First-principles data

We ran r²SCAN on an O atom (bonded to 1 In, 2 Ga and 1 Zn; 3.15 Å from the defect) at interstitial H (charge -1; as a hydroxyl; nearest metals Zn at 2.3 Å, Ga at 2.5 Å, Zn at 2.8 Å, Ga at 2.9 Å and Ga at 3.2 Å) in amorphous InGaZnO4 (remark: such values missed their lab check; a learned potential made the glass; it may ionize in a larger cell; metals trap two of the electrons, and in HSE06 such forms are almost never as stable as charge +1; includes a lasting rearrangement of the glass) and found that its quadrupole coupling C_Q of ¹⁷O is 3.53 MHz and its field-gradient asymmetry η is 0.54.

When gaseous ReO(OMe)⁺ (quartet, cation of: methoxooxorhenium) is calculated with ωB97M-V//ωB97X-D3(BJ) (remark: the doublet is spin-contaminated, so the true gap may differ much), the electronic energy of the doublet relative to the quartet is 0.46 eV.

When F_O at the 180° domain wall on (010) in polar orthorhombic HfO2 (space group Pca2_1) (Pbca-type wall (tetragonal X2⁻ mode changes sign, polar layers in register), net charge +1, defect at fractional position (0.25, 0.75, 0.25) of the nonpolar parent, O site with CN = 3, wall area 53 Å² per defect, wall migration by the shift-across path (O crosses the cation plane)) is calculated with HSE06 on r2SCAN+rVV10 geometries (remark: not checked against measurements; uncorrected for its images' field, which can attract the wall), the barrier for the wall to step through the defect (easier direction) is 0.959 eV, the barrier for the wall to step through the defect (harder direction) is 1.027 eV, the highest overall climb for the wall to pass the defect (easier direction) is 1.057 eV and the highest overall climb for the wall to pass the defect (harder direction) is 1.058 eV.

When a surface Ru atom (bonded to 6 Al and 4 Ru, and to Cl of the adsorbate; 0.2 Å above the adsorbate-free surface's top heavy atom; one of 4 alike) beside intact adsorbed WCl5 on pristine RuAl (110) facet (adsorption density 1.00 nm⁻²) is calculated with RPBE ΔSCF on r2SCAN+rVV10 geometries (remark: its lab check passed, but had no case like this; at best metastable, as a reacted form is lower), the core-level Ru 3d5/2 binding-energy shift (relative to the substrate's own line) is 0.22 eV.

When the gas-phase dissociative electron attachment e⁻ + NbCl5(AsH3) → NbCl4(AsH3)⁻ + Cl is calculated with ωB97M-V//ωB97X-D3(BJ) (remark: not checked against measurements; far from the other functionals), the thermochemical threshold energy at 0 K is 0.09 eV.

When the reaction O-H* + SiH2I2 → O-SiHI2* + H2 on SiOCH model surface of methylated a-SiO2 (2.8 Si-CH3/nm², 1.4 OH/nm²) (10 Pa gas pressure, 1.45 nm² cell) is calculated with transition-state theory on optB88-vdW//r2SCAN+rVV10 (remark: r2SCAN+rVV10 missed its lab check on sticking probabilities; one patch of a glass that a learned potential made; the slab may have a lower form; with estimated vibrations), the log10 of the rate constant of the reaction from the adsorbed state in s⁻¹ (250 °C) is -3.0.

When the reaction C2H3O2* → C2H3O* + O* at a full inhibitor layer of acetic acid (bound by AcOH → C2H3O2* + ½ H2; 6.8 per nm²) on bare Co(0001) (1.47 nm² cell) is calculated with transition-state theory on r2SCAN+rVV10 (remark: this method missed its lab check on layers' densities and losses; other bonds change too; the products may lie far above their lowest places), the log10 of the reverse rate constant in s⁻¹ (250 °C) is 12.1.

When the gas-phase reaction Pt(acac)2 + NH3 → Pt(NH2)(acac) + Hacac (acac: acetylacetonato) is calculated with PBE0-D3(BJ) (remark: not checked against measurements), the reaction enthalpy at 298 K is 153.8 kJ/mol and the reaction entropy at 298 K and 1 bar is 66 J/(mol K).

We ran rev-vdW-DF2 on AlCl adlayer on the Rh(111) surface (supercell area of 1.01 nm²) and found that its work function (9.9 per nm²) is 5.01 eV and its mean Bader charge per adsorbate (9.9 per nm²) is 1.15 e.

When InP (F-43m) at a substitutional Si doping level of 6.1×10²⁰ cm⁻³ (P-site dopant fraction x = 3.12%) (periodic dopants (q = 0), undoped r2SCAN+rVV10 cell) is calculated with r²SCAN (remark: the same calculation in HSE06 missed its lab check), the change from spin-orbit coupling in the optical effective mass (undoped host with as many holes in rigid bands) is 7 %.

When a pseudomorphic Pd overlayer on Cu(100) is calculated with rev-vdW-DF2 (remark: the same calculation in r2SCAN+rVV10 missed its lab check on wetting), the energy per atom to add monolayer 1 from the unstrained bulk metal (negative if it wets) is -0.02 eV, the energy per atom to add monolayer 2 from the unstrained bulk metal is 0.16 eV, the energy per atom to add monolayer 3 from the unstrained bulk metal is 0.13 eV, the change in surface energy from the first monolayer, against the bulk metal is -0.06 J/m², the binding energy per atom of the first monolayer against free atoms (positive if bound) is 4.05 eV and the energy per atom to bury the first monolayer under the substrate's top layer is -0.02 eV.

We ran r2SCAN+rVV10//rev-vdW-DF2 on the reaction Mo(HCl)(NH2)* → Mo(NH2)* + HCl* on Mo/N-terminated β-Mo2N(001) (remark: this method puts whole depositions too far uphill) and found that its reaction energy (each species adsorbed separately) is -0.02 eV.

We ran HSE06 on hydrogen interstitial close to the amorphous ZrO2/amorphous Al2O3 interface (distance to interface 1 = 2.2 Å, in a-Al2O3, CN(O) = 1 at q = +1, CN(Al) = 1 at q = -1, EF - E_VBM(a-ZrO2) = 0, μ referenced to H2 molecules) (remark: one site in one model; the H stays a proton, with its electrons on the stack's own atoms; not checked against measurements) and found that its formation energy (charge 0) is 1.03 eV.

When a Cl atom (bonded to Ta) of intact adsorbed TaCl5 on clean C54 TiSi2(001) surface (adsorption density 0.64 nm⁻²) is calculated with PBEsol ΔSCF on r2SCAN+rVV10 geometries (remark: not checked against measurements; the thin slab distorts; the surface is metastable, as it has a lower form; at best metastable, as a reacted form is lower; a charge-transfer final state, so the main line may lie higher), the core-level Cl 2p3/2 binding-energy shift (relative to Cl bonded to Ta in gaseous TaCl5, 2.27 Å from its heavy neighbour, after adding the adsorbate-free surface's work function) is -4.89 eV.

When near-interface oxygen vacancy in a-Al2O3/a-InGaZn4O7 (5.1 Å into the amorphous Al2O3 from interface 2, total charge +2, reaction: H in the O vacancy + H on a nearby anion → the vacancy + H2) is calculated with r2SCAN + transition-state theory with a kT/h prefactor (remark: one path at one site in one model; may include a change elsewhere in the stack; not checked against measurements), the log10 of the zero-point-corrected forward rate per second (at 125 °C) is 0.1, the log10 of the zero-point-corrected forward rate per second (at 400 °C) is 5.5, the log10 of the zero-point-corrected reverse rate per second (at 125 °C) is 0.0 and the log10 of the zero-point-corrected reverse rate per second (at 400 °C) is 5.5.

We ran rev-vdW-DF2 on the reaction CHCO* → CH* + CO* on Pt(111) (remark: not checked against measurements) and found that its reaction energy (each species adsorbed separately) is -1.00 eV.

We ran LDA on a bilayer of WSSe (S-W-Se from the bottom) on WSSe (Se-W-S from the bottom) sliding from AbA BaB to AbA CbC stacking (sites lettered from the bottom, anions in capitals) (remark: not checked against measurements; the LDA lacks long-range dispersion) and found that its interlayer binding energy (in AbA BaB stacking) is 12.62 meV/Å².

When tetrakis(tert-butoxo)hafnium adsorbed on a full inhibitor layer of butanethiol (bound by BuSH → C4H9* + S* + ½ H2; 2.7 per nm²), less one molecule per cell, on clean (110) facet of W (surface cell area 1.48 nm²) is calculated with optB88-vdW//r2SCAN+rVV10 (remark: not checked against measurements), the molecular adsorption energy (negative if bound) is -1.55 eV.

We ran RPBE//rev-vdW-DF2 on CH3NH* → CH3* + NH* on Ni-terminated δ-Ni2Si(100) (b < a < c) and found that its activation barrier from the adsorbed reactant is 1.80 eV.

We ran HSE06-D3//r2SCAN+rVV10 on NF3 bound to hydroxylated bixbyite-phase Y2O3(111), areal density of bridging OH 3.1/nm² (non-dissociative adsorption, θ = 0.52 nm⁻²) (remark: not checked against measurements; at best metastable, as a reacted form is lower in r2SCAN+rVV10) and found that its adsorption energy (negative if bound) is -0.30 eV.

When the gas-phase dissociative ionization e⁻ + Si(NH2)(NMe2) → Si(NH2)⁺ + NMe2 + 2 e⁻ is calculated with r2SCAN-D4//ωB97X-D3(BJ) (remark: not checked against measurements), the thermochemical threshold energy at 0 K is 10.50 eV.

We ran HSE06 on r2SCAN+rVV10 geometries on Li-In co-doped h-BN-like ZnO (8.33% Li, 8.33% In of cation sites), constrained to be planar (stress-free, Zn40Li4In4O48 SQS supercell, one configuration) (remark: not checked against measurements) and found that its highest filled level relative to the wurtzite phase's (aligned at the anions) is 0.06 eV and its lowest empty level relative to the wurtzite phase's (aligned at the anions) is 0.13 eV.

When AlN(10-10), initially unterminated, after 2.2 N/nm² were exchanged for 3 Br each (0.93 nm² supercell) is calculated with r2SCAN+rVV10 (remark: from a provisional projection), the mean Br-Al ICOHP (added Br bonded to 2 Al) is -4.15 eV and the mean Br-Al bond order ICOBI (added Br bonded to 2 Al) is 0.54.

When a free pair of neutral neon and iridium atoms (lowest state found, referenced to the free atoms) is calculated with scalar-relativistic r2SCAN (remark: not checked against measurements; lacks spin-orbit coupling, which matters here), the interaction energy (1.5 Å apart) is 8.089 eV, the interaction energy (1.6 Å apart) is 5.134 eV, the interaction energy (1.8 Å apart) is 2.411 eV, the interaction energy (2 Å apart) is 1.079 eV, the interaction energy (2.2 Å apart) is 0.467 eV and the interaction energy (2.4 Å apart) is 0.202 eV.